Computed values

Task: estimate the r2SCAN result for PrNiSi2 (space group Cmcm).
Answer: Fermi-level density of states 0.41 per eV per atom

Q: What does r2SCAN give for A15 V3Ge (space group Pm-3n)?
A: The C_abs/V of a small sphere in water (400–700 nm) is 11 μm²/μm³ and the C_abs/V of a small sphere in water (700–1350 nm) is 3.4 μm²/μm³.

Q: What does r2SCAN give for Mg2Ni6C (space group P4/mmm)?
A: The Drude plasma energy ħΩ_p is 2.03 eV, the rms band velocity at the Fermi level is 3.80 ×10⁵ m/s, the ρλ is 47.8 ×10⁻¹⁶ Ω m², the ωp,min is 1.67 eV, the plasma frequency along the direction where it is highest is 2.19 eV and the electrical resistivity times electron mean free path (ρ·λ) for transport along the best axis is 40.8 ×10⁻¹⁶ Ω m².

Q: What does r2SCAN give for SrZnP2 (space group Pnma) (remark: metallic, and in good metals electrons carry most of the heat)?
A: The ratio of bulk modulus to shear modulus is 1.51, the speed of longitudinal sound waves is 5.14 km/s, the shear-wave speed cs is 3.05 km/s, the average sound velocity is 3.37 km/s, the Debye characteristic temperature is 364 K and the κ_min is 0.82 W/(m·K).

Q: What does r²SCAN+SOC give for Rb2Nb3Cl9 (space group C2/m)?
A: The spin splitting ΔEVB is 0.00 meV, the valence-band spin-splitting strength αv is 0.00 eV Å, the CB spin splitting is 0.00 meV and the spin-splitting parameter α of the conduction band is 0.00 eV Å.

Task: estimate the r²SCAN shifted to the HSE06 gap result for M-dysprosium niobate.
Answer: refractive index nb at 589 nm 2.09, principal refractive index at 589 nm (axis close to the bc-plane normal) 2.13 and principal refractive index at 589 nm (axis inclined 8° to c) 2.21

Task: estimate the r2SCAN result for RbLi(NO3)2 (space group C2/c).
Answer: shortest N–O bond length 1.24 Å, shortest Li–O bond length 1.97 Å and shortest Rb–O bond length 2.93 Å

Q: What does r²SCAN+rVV10 give for BaGdCuSeS2 (space group Cmcm)?
A: The ΔEf is -1.92 eV/atom.